Simulation summary

Crystal	System	Functional	Remark	Reaction energy of filling the O vacancy (negative if favourable) (from ½N2, charge 0 when empty and -1 when filled, Fermi level at the conduction band minimum) [eV]	Reaction energy of filling the O vacancy (negative if favourable) (from ½N2, charge +2 when empty and -1 when filled, Fermi level at the conduction band minimum) [eV]
nitrogen incorporated in place of oxygen in a low-density amorphous InGaZnO₄ network (mass density 5.53 g/cm³)	at an O site originally bonded to Ga at 1.81 Å, Ga at 1.90 Å, In at 2.14 Å	DD-PBE0	a learned potential made the glass; not checked against measurements, and a related check on crystals missed; one site in one model	0.22	-0.34